Simulation summary

Crystal & Space group & Case & Method & Average DOS within approximately ±0.2 eV of the Fermi level [states/eV per atom] & Energy relative to the unstrained structure [meV/atom] & Shear stress [GPa] \\
\hline
Rh2PtNiAl4 & R-3m & strained +4.5% in shear between [1-100] and [0001] & PBEsol & 0.496 & 0.716 & 0.640 \\